Simulation summary

Crystal  Space group  Case  Theory  Result
CH<sub>3</sub>I  P2<sub>1</sub>/c  -  HSE06+D3(BJ)  calculated band-gap energy 4.4 eV
Au7Ni  I4/mmm  -  HISS  calculated band-gap energy 0.0 eV
zirconium diiodide  P-3m1  -  r2SCAN+D3(BJ)  ρ 6.134 g cm⁻³; avg. NN distance r<sub>NN</sub> 2.951 Å; a-axis lattice constant 3.772 Å; c-axis lattice parameter 7.581 Å; shortest Zr–X distance (X any atom) 2.951 Å
FePt3Ni12  P4/mmm  at 8 GPa  r2SCAN  magnetic moment per atom 0.8 μB per atom